Computed values

an isolated pair of neutral Si and Ni atoms, lowest electronic state found, relative to the separate atoms by scalar-relativistic CCSD(T) (remark: not checked against measurements; less sure, as one determinant describes the pair poorly) -> energy relative to the separated atoms at R = 0.8 Å 150.7 eV
gas-phase ion-pair formation e⁻ + InMe2(OH) → InMe2⁺ + OH⁻ + e⁻ by B2GP-PLYP-D3(BJ)//ωB97X-D3(BJ) (remark: not checked against measurements) -> thermochemical threshold at 0 K 8.02 eV
NF3 on hydroxylated bixbyite Y2O3(111) with 3.1 bridging OH per nm², coverage 0.52 per nm², reacted: split into NO (with O from the surface, on O and Y) and 3 × F (on Y), 3 F-N bonds opened by ωB97M-V//r2SCAN+rVV10 (remark: not checked against measurements; other products may be lower) -> adsorption energy with surface reaction, referenced to the gas-phase molecule (exothermic negative) -6.78 eV
ZB Ga0.75Sc0.25N containing 8.33% boron (cation basis), zero external stress, random alloy modelled by one Ga32Sc12B4N48 SQS by r2SCAN (remark: not checked against measurements) -> unit-cell parameter a 4.540 angstrom
amorphous organosilicate dielectric (SiCOH) averaging 0.67 methyl groups per silicon atom (simulated as Si27C18O45H54), reaction Si-O + NH3 → Si-NH2 + H-O of one molecule with one Si-O bond, at one 1.63 Å bond picked for a low product, with the attacked Si bonded to 3 O and 1 C, and the leaving O to 2 Si at an angle of 138° to the bond, in the product by r2SCAN+rVV10 (remark: the glass is a bond-switching model) -> Si···O separation of the attacked centre and the leaving atom 3.53 angstrom, interatomic distance from the attacked Si center to the N of the reacting molecule 1.73 angstrom, separation between the incoming molecule's N and the transferred H 1.79 angstrom, distance d(O–H) between the leaving and transferred atoms 0.99 angstrom
GaN, Sc on the Ga site (Sc(Ga)), charge state 0, defect concentration 1×10²⁰ cm⁻³, orientational average by PBEsol (partly with r2SCAN force constants) + T-matrix and Boltzmann transport (remark: the same calculation in r2SCAN missed its lab check; from a small supercell, whose images affect the defect strongly) -> phonon thermal conductivity at 300 K with the defect's mass mismatch but unchanged force constants 187 W/(m K), lattice thermal conductivity κL at 300 K including only the force-constant perturbation of the defect 170 W/(m K)
isolated P⁰–K⁰ atom pair, lowest-energy state found, ratio of the interatomic potential to the unscreened nuclear repulsion by scalar-relativistic r2SCAN (remark: not checked against measurements) -> screening function at an interatomic distance of 1.6 Å 0.00268, screening function at an interatomic distance of 1.8 Å 0.00150, screening function at an interatomic distance of 2 Å 0.000878, screening function at an interatomic distance of 2.2 Å 0.000158, screening function at an interatomic distance of 2.4 Å -0.000337, screening function at an interatomic distance of 2.6 Å -0.000620
CO adsorbed on Ru/Si-terminated CsCl-type RuSi(110), 0.97 nm² surface supercell by r2SCAN+rVV10//rev-vdW-DF2 (remark: not checked against measurements) -> mean adsorption energy per adsorbate at 12.3 per nm² (negative values mean binding) -1.12 eV
Rh in Fm-3m, Mg migration by the vacancy mechanism, path: the lowest for long-range travel, on Rh's site, paired with a vacancy of Rh by r2SCAN -> activation barrier for hopping 1.91 eV
gaseous Mo(O2CH)2, name: bis(formato)molybdenum by ωB97M-V//ωB97X-D3(BJ) (remark: not checked against measurements) -> vertical ionization energy 8.52 eV, adiabatic IP 7.93 eV, electron affinity (vertical) 0.41 eV
transition state for the gas-phase abstraction reaction GeCl4 + SiH3 → GeCl3 + SiH3Cl, on the doublet surface by ωB97X-D3(BJ) -> length of the breaking Ge–Cl bond 2.26 angstrom, Mayer bond order (MBO) of the Ge–Cl bond being broken 0.81, incipient Si–Cl bond distance 2.56 angstrom, Mayer bond order (MBO) of the Si–Cl bond being formed 0.38
4-layer stack of InSe in AbbA BccB CbbC BaaB stacking, anion positions in capital letters, lowest atomic plane first by r2SCAN+rVV10 (remark: not checked against measurements) -> interlayer binding energy per van der Waals gap 14.86 meV/Å^2, electrostatic potential offset between vacuum plateaus (top minus bottom) -1.6 mV, 2D electric polarization along the upward surface normal -0.014 pC/m
carbon incorporated interstitially at a Σ = 5 symmetric tilt boundary ((210) boundary plane, [001] rotation axis) in NiAl with the CsCl structure, 1.36 at/nm² of solute by r2SCAN + Landauer transport (remark: this method missed its lab check on pure metals' clean boundaries; may not be converged) -> segregation-induced change in GB specific resistance -0.055 fΩ m², RA 0.762 fΩ m², mean electron reflectance 43.7 %, area-normalized Landauer conductance 0.5730 ×10¹⁵ S/m²
additional O atom in a-Ti35Al15N50, averaged over cells, excluding ZPE by PBEsol on rescaled r2SCAN geometries (remark: not checked against measurements; a most stable site has a host atom moved to another place, and a lower one may have been missed; a learned potential made the glass) -> solution energy E_sol at the lowest-energy site (per atom, referenced to triplet O2 gas) -4.92 eV
reaction Mo((CH3)3CN)2Cl* → Mo((CH3)3CN)2* + Cl* on Mo(110) by RPBE//rev-vdW-DF2 (remark: the barrier may be too low, as DFT didn't follow the whole path) -> energy barrier for the surface reaction from the adsorbed initial state 0.58 eV
strained Si(001)-2x1:H (−1.5% in-plane, negative for compression), reaction Si2H6(g) + H* → SiH3* + SiH4(g) (exchange with a surface group; the molecule's Si atom gives one of its own H atoms to the leaving group, and takes the surface's) at a surface Si atom, surface cell area 2.29 nm² by ωB97M-V//r2SCAN+rVV10 with a CCSD(T) cluster correction (remark: not checked against measurements) -> activation energy with respect to the adsorbed reactant 2.02 eV, transition-state energy relative to the separated reactants 1.56 eV, reverse activation energy from the adsorbed products 2.09 eV, overall activation energy, largest rise from any state to a later one, with desorption included 2.02 eV
a vacancy of Sn in free-standing monolayer 1T-SnSe2 by rev-vdW-DF2 (remark: the same atoms are lower as another defect; depends on the cell's size; not checked against measurements) -> q = 0 formation energy w.r.t. α-Sn 3.05 eV, formation energy at q = 0 under tin-rich conditions 3.05 eV, formation energy at q = 0 under selenium-rich conditions 2.24 eV
amorphous InGaZnO4 quenched at 3 K/ps, O atom (neighbours Ga at 1.80 Å (which has 4 O), Zn at 1.96 Å (4 O), In at 2.16 Å (5 O)), quenched sample no. 1, free of defects, convolved with a 1 eV broadening function, energies calibrated on the observed peak of ZnO by r2SCAN with half a core hole (remark: not checked against measurements; a learned potential made the glass) -> O K-edge absorption cross section at the 1st of 6 peaks 0.83 Mb, maximum cross-section σ_max of O K-edge absorption peak 2 of 6 0.96 Mb, O K-edge XANES peak cross-section (peak 3 of 6) 0.99 Mb, O K-edge absorption cross section at the 4th of 6 peaks 0.51 Mb, O K-edge absorption cross section at the 5th of 6 peaks 0.52 Mb, O K-edge absorption cross section at the 6th of 6 peaks 0.51 Mb
Σ11 (332)[1-10] symmetric tilt grain boundary in CsCl-type IrAl by r2SCAN -> largest cavity radius, center to nearest nucleus 2.03 angstrom
the reaction Ru(Me-amd)2(CO)2(g) + 2 N2H4(g) → Ru(s) + 8 HCN(g) + 2 CO(g) + 9 H2(g), Me-amd: N,N'-dimethylacetamidinate by CCSD(T) with measured sublimation enthalpies -> ΔrH(298 K) 9.28 eV
In-Zn-O in the amorphous phase (In:Zn at. ratio 1:5), O atom (bonded to 1 In and 3 Zn; 3.50 Å from the defect) at interstitial H (charge +1; as a hydroxyl; nearest metals Zn at 2.4 Å, In at 2.8 Å, Zn at 2.8 Å, Zn at 2.8 Å and In at 2.9 Å) by r2SCAN (remark: not checked against measurements; a learned potential made the glass; includes a lasting rearrangement of the glass; without the cell's charged background, about 0.2 eV higher per unit of positive charge; with the core hole its sign may differ) -> ΔEB(O 1s, initial state) with respect to the pristine-film O average 0.09 eV, O 1s BE shift (initial state only, same atom, defective minus pristine) 0.20 eV
bare W(110), reaction Mo(NtBu)2(NMe2)2 → Mo(NtBu)2(NMe2)* + NMe2* (Mo(NtBu)2(NMe2)2 = bis(tert-butylimido)bis(dimethylamido)molybdenum) at a full inhibitor layer of bis(dimethylamino)dimethylsilane (bound by SiMe2(NMe2)2 → SiC4H12N* + C2H6N*; 1.3 per nm²), 1.48 nm² cell, gas at 10 Pa by transition-state theory on rev-vdW-DF2//r2SCAN+rVV10 (remark: not checked against measurements; the inhibitors move aside, over an unknown barrier; with estimated vibrations) -> Arrhenius activation energy referenced to the adsorbed state at 250 °C 3.32 eV, base-10 logarithm of the unimolecular rate constant from the adsorbed state in s⁻¹ at 250 °C -22.7, decadic logarithm of the reaction probability per incident molecule at 250 °C -37.2
3-atom tin cluster on the (100) surface of copper, lowest-energy geometry found, no chemical reaction with the support by PBEsol (remark: the same calculation in r2SCAN+rVV10 missed its lab check) -> energy per atom to break the cluster up completely into isolated adatoms on the surface 0.13 eV, reaction energy for cluster(N) → cluster(N−1) + isolated adatom, all adsorbed 0.25 eV
AlAs, W on the Al site (W(Al)), defect conc. 1E20/cm3, q = +1, 2 unpaired e⁻, excl. free-carrier scattering by PBEsol (partly with r2SCAN force constants) + T-matrix and Boltzmann transport (remark: the same calculation in r2SCAN missed its lab check on dopants that give free carriers; the defect's scattering is probably a little low; leaves out scattering by the defect's spin or reorientation) -> average inverse relaxation time for phonon-defect scattering at 0.5 THz (force-constant change ΔK only) 0.014 ns⁻¹, average inverse relaxation time for phonon-defect scattering at 1 THz (force-constant change ΔK only) 0.28 ns⁻¹, average inverse relaxation time for phonon-defect scattering at 1.5 THz (force-constant change ΔK only) 2.0 ns⁻¹, average inverse relaxation time for phonon-defect scattering at 2 THz (force-constant change ΔK only) 12 ns⁻¹, average inverse relaxation time for phonon-defect scattering at 3 THz (force-constant change ΔK only) 30 ns⁻¹, average inverse relaxation time for phonon-defect scattering at 4 THz (force-constant change ΔK only) 39 ns⁻¹
pristine (0001) face of the α polymorph of Al2O3, ordered monolayer of the alcohol C10H5F17O (R-OH → RO* + H*, R = 1H,1H,2H,2H-perfluorodecyl, H* on a surface anion), packing density 3.41 molecules/nm², 2 per supercell by rev-vdW-DF2 (remark: not checked against measurements) -> SAM formation energy per molecule vs the unfunctionalized surface and gas-phase precursor (negative if exothermic) -2.39 eV, reaction energy per unit area relative to the uncoated surface and gas-phase molecules (negative = favorable) -8.1 eV/nm²
tetragonal (P42/nmc) HfO2 with uncompensated O vacancies on 1.56% of the O sites, fully relaxed Hf32O63 supercell by r2SCAN+rVV10 (remark: this method missed its lab check; functionals disagree widely) -> direction-averaged clamped-strain static permittivity 76.3, minimum principal value of the static relative permittivity tensor at fixed strain 17.0, ε2^S (static, ε1^S ≤ ε2^S ≤ ε3^S, principal values) 103.3, maximum principal value of the clamped static dielectric tensor (constant strain) 108.5
reaction CoH(PF3)4(g) + SiH3CH3(g) → CoSi(s) + 4 PF3(g) + 3/2 H2(g) + CH4(g) by rev-vdW-DF2 (remark: this method missed its lab check, putting depositions too far uphill) -> electronic energy of reaction 0.45 eV, ΔG at 200 °C with each gas at 1 bar -2.87 eV, ΔG at 300 °C with each gas at 1 bar -3.50 eV, ΔG at 400 °C with each gas at 1 bar -4.13 eV
amorphous In-Ga-Zn oxide (In:Ga:Zn = 3:2:1), O atom (bonded to 2 In and 1 Ga at 1.85 to 2.17 Å), defect-free, quenched sample 2 by r2SCAN (remark: such values missed their lab check; a learned potential made the glass) -> ¹⁷O QCC (C_Q) 5.12 MHz, EFG asymmetry parameter η 0.53
hydroxylated monoclinic HfO2 (-111) facet with 2.3 terminal OH and 2.3 μ-OH groups per nm², C atom (in C5H13O2Si; bonded to 3 H and O; one of 2 alike) of the adsorbed product of the step O-H* + Si(nPr)(OMe)3 → O-Si(nPr)(OMe)2* + MeOH, adsorption density 0.76 nm⁻² by HSE06 ΔSCF on r2SCAN+rVV10 geometries (remark: not checked against measurements; the product may have lower forms) -> core-level C 1s binding-energy shift (relative to C bonded to 3 H and O in gaseous Si(nPr)(OMe)3) -0.98 eV
β-Si3N4 in P63/m, C on Si's site next to P on Si's site, charge -1, atom: P with 4 N at 1.54 to 1.69 Å, part of the defect by PBEsol ΔSCF on r2SCAN geometries (remark: such values missed their lab check, which had only other elements) -> P 2p BE shift referenced to the phosphorus-on-silicon defect with charge +1 -1.86 eV
amorphous SiO2 with 4.1×10¹⁴ OH/cm², reaction O-H* + MoO2Cl2 → O-MoO2Cl* + HCl at a full inhibitor layer of hexamethyldisilazane (bound by SiMe3(NHSiMe3) + H* → SiC3H9* + SiC3H11N; 2.8 per nm²), 1.45 nm² surface unit cell, gas-phase pressure of 10 Pa by transition-state theory on HSE06-D3(BJ)//r2SCAN+rVV10 (remark: not checked against measurements; one patch of a glass that a learned potential made; the slab has a lower form; with estimated vibrations) -> log₁₀ of the net reaction rate per surface site (s⁻¹) at 250 °C, side reactions ignored -7.6, log₁₀ of the net reaction rate per surface site (s⁻¹) at 400 °C, side reactions ignored -6.2, log₁₀ of the net reaction rate per surface site (s⁻¹) at 550 °C, side reactions ignored -5.2
single Ru adatom on Ta(110) covered by one pseudomorphic Nb layer by r2SCAN+rVV10 (remark: the added element's arrangement is assumed) -> adatom–Nb bond length (shortest) at the lowest-barrier diffusion transition state 2.34 angstrom, height above the topmost atom of the clean surface at the saddle point of the lowest-barrier hop 1.74 angstrom, net atomic charge from Bader analysis at the saddle of the easiest hop -0.88 e, abs(μ_spin) on the adatom (Hirshfeld, easiest-hop saddle) 0.00 μB